At the r2SCAN level, CoNi5 (P4/mmm) (-1.6% uniaxial strain parallel to [110]) shows a DOS within ~0.2 eV of EF of 1.062 states/eV per atom, a spin polarisation in the vicinity of the Fermi level of -75.83 %, a largest on-site spin moment of 1.983 μB, a strain energy Es of 1.374 meV/atom and a longitudinal stress in uniaxial tension (+) or compression (−) of -2.413 GPa.

According to PET-MAD-S 1.6 (machine-learned potential), NbMo2C (Cmcm) has an E_f of -0.04 eV atom⁻¹.

At the LDA (VWN) level, SrMg2InSn (I4mm) shows a DOS within ~0.2 eV of EF of 0.272 states/eV per atom.

At the LDA level, SrHfO3 (R-3) shows a V/N of 14.1 Å3/atom.

According to PBEsol, Au2SnSb2 (R-3m) has a bulk modulus B of 86 GPa.

According to Stillinger-Weber (force field), Zn2CdHgS3Se (Pm) has a bulk modulus B of 71 GPa.

According to PBEsol, Ba2AuN (R3m) has an E_f of -0.55 eV atom⁻¹.

At the PBEsol+D3(BJ) level, HSbS2 (C2/m) shows an electron effective mass of 0.35 m₀.

According to r2SCAN, CaMn2P2 (P-3m1) (-1.5% uniaxial strain along [0001]) (remark: without LO-TO splitting) has a highest phonon wavenumber at q = 0 (without LO–TO splitting) of 364 1/cm.

According to PBEsol, Cd2Mg3ZnS2Se4 (P1) has an E_f of -0.95 eV atom⁻¹.

At the PBEsol level, RbTlInNbTe4 (I222) (remark: without LO-TO splitting) shows a highest phonon wavenumber at q = 0 (without LO–TO splitting) of 267 1/cm.

At the PBEsol level, RbAu (Fm-3m) (same cell size and shape as CsAu) shows a calculated energy band gap of 2.27 eV.